{"formula": "a shorted capacitor of wurtzite ZnO (0001) between Ti(0001) electrodes", "case": "8 cation planes thick, hcp Ti strained to fit the film, single domain", "xc": "r2SCAN+rVV10", "remark": "not checked against measurements; an electrode reconstructed; an interface reacted; carriers spilled into the film in r2SCAN+rVV10, so barriers and fields reflect a pinned band edge, not the interface", "out-of-plane polarisation at the film centre normalised to the bulk value [%]": 102}
{"formula": "the aqueous cleavage of the Si-Si bond of SiH(OSiH3)(SiH3)-SiH3 (a cluster model of silicon's native oxide) by HF2⁻ with NH4⁺", "case": "3 further explicit waters, etchant at 1 mol/L, its parts already together, associative path", "xc": "ωB97M-V/C-PCM//B3LYP-D4", "remark": "this method missed its lab check", "Gibbs energy ΔG of the post-reactive complex relative to the reactants at infinite separation (25 °C) [kJ/mol]": -94.3}
{"formula": "first intermediate of Si–Ge bond scission in SiF₃-Ge(SiH₃)₃ (SiGe cluster model) by aqueous OH⁻", "case": "3 further explicit waters, etchant at 1 mol/L, associative path; at this point: adduct", "xc": "B3LYP-D4/C-PCM", "length of the Si–Ge bond to the leaving group [Å]": 2.402, "Si–O bond distance (new bond) [Å]": 1.670, "angle between the newly bound group and the leaving group at the reaction center [°]": 123}
{"formula": "AlAs (space group F-43m) doped with O to 1.4×10²¹ cm⁻³ (6.25% substitution of As)", "case": "neutral dopants in a periodic supercell, lattice constants fixed at the undoped r2SCAN values, 3m site symmetry, without SOC", "xc": "DFT (r2SCAN)", "remark": "not checked against measurements", "doping-induced valence band edge shift (aligned at the host cores) [eV]": -0.055, "Bloch character retained by the valence band edge [%]": 79, "O-projected weight of the valence-band edge [%]": 1.1, "difference in valence band edge energy between spin channels (minority minus majority) [eV]": 0.025, "CBM energy of the doped crystal relative to the pristine CBM, after alignment at the host cores [eV]": 0.096, "unfolded weight at the conduction band edge E_c [%]": 85}